Simulation summary

| Compound | Symmetry | System | Theory | Remark | Result |
|---|---|---|---|---|---|
| rhombohedral CdIn4P4S | R3m | Ge-for-In substitution (site 4 of 4), 1 in 16 | r2SCAN meta-GGA | doubtful: the moment doesn't fit the electron count, so bands are partly filled on this k-mesh | net spin moment of the cell 0.691 μB; largest spin moment on one atom 0.098 μB |
| monoclinic KGeF2Cl | P2_1/m | neutral missing F atom, 40-atom cell | SCAN+rVV10 | - | net spin moment of the cell 1 μB; largest spin moment on one atom 0.295 μB |
| Ti4Pt4GeSi3 | I-42m | neutral Ti-on-Pt antisite, 24-atom cell | optB86b-vdW | doubtful: the moment doesn't fit the electron count, so bands are partly filled on this k-mesh | net spin moment of the cell 3.854 μB; largest spin moment on one atom 1.172 μB |
| alpha-PbO2-type germanium(IV) oxide | - | Mg-for-Ge substitution, 1 in 8 | r²SCAN+D3(BJ) | - | net spin moment of the cell 2 μB; largest spin moment on one atom 0.397 μB |
| monoclinic In2AlN3 | Cm | neutral missing N atom (site 6 of 6), 36-atom cell | DFT-LDA | doubtful | net spin moment of the cell 0.000 μB; largest spin moment on one atom 0.000 μB |
| Mg2Zn3S5 | Imm2 | F substituting for S (next to 3 Mg and 1 Zn), 1 in 15 | r²SCAN+D3(BJ) | - | net spin moment of the cell 1 μB; largest spin moment on one atom 0.160 μB |
| ZrS2Br2 | - | neutral S-on-Br antisite in a sheet, 30-atom cell | r²SCAN+D3(BJ)-ATM | - | net spin moment of the cell 1 μB; largest spin moment on one atom 0.175 μB |
| orthorhombic strontium dioxide | Cmcm | Na-for-Sr substitution, 1 in 16 | r2SCAN meta-GGA | - | net spin moment of the cell 1 μB; largest spin moment on one atom 0.179 μB |
| Sc4Co3Zn | P4/mmm | Cd substituting for Zn, 1 in 4 | DFT (PBEsol) | doubtful | net spin moment of the cell 2.377 μB |
| rhombohedral Ba2BiTaO6 | - | Lu-for-Ta substitution, 1 in 4 | r²SCAN+rVV10 | doubtful | net spin moment of the cell 1.921 μB |
| tetragonal trigermanium tetranitride | I4_1/amd | Nb-for-Ge substitution (4-fold site), 1 in 12 | PBEsol+SOC | doubtful: the moment doesn't fit the electron count, so bands are partly filled on this k-mesh | net spin moment of the cell 0.742 μB; largest spin moment on one atom 0.402 μB; largest orbital moment on one atom, in size 0.028 μB |
| orthorhombic perovskite zinc metagermanate | - | Cu-for-Zn substitution, 1 in 8 | DFT (PBEsol) | - | net spin moment of the cell 1 μB; largest spin moment on one atom 0.604 μB |